DFT results

Formula  System  Functional  Remark  Quadrupole coupling C_Q of ¹⁷O [MHz]
amorphous InGaZnO₄ quenched at 3 K/ps  O atom (bonded to 2 In and 2 Ga; 1.99 Å from the defect) at an O vacancy holding two H (charge +2; as one H on metal and a hydroxyl; the missing O was bonded to 3 Ga; nearest metals Ga at 1.6 Å, Ga at 2.1 Å, Ga at 2.7 Å, Ga at 2.9 Å and In at 3.4 Å)  HSE06 on r2SCAN geometries  such values missed their lab check; a learned potential made the glass; includes a lasting rearrangement of the glass  -2.06